| compound | symmetry | system | theory | computed energy gap [eV] |
|---|---|---|---|---|
| Mg2S4TeZn3 | No. 160 | (0001) biaxial strain, ε∥ = +1.5%, ε⊥ = 0 | DFT (r2SCAN) | 0.7 |